Computed values

Crystal	Symmetry	Method	Shear modulus (Hill average) [GPa]	Young's modulus (Hill average) [GPa]	Poisson's ratio (Hill average)	Longitudinal speed of sound in a polycrystal [km/s]	Transverse speed of sound in a polycrystal [km/s]	Elastic Debye temperature [K]
Ge5 Si1 Y6	C2, no. 5	SevenNet-l3i5 (machine-learned potential)	35.53	92.90	0.307	4.770	2.515	295.3
Al5 Co2 Pt1 Rh2	C2/m, no. 12	PET-OMat-S (machine-learned potential)	57.77	156.5	0.354	5.559	2.640	375.1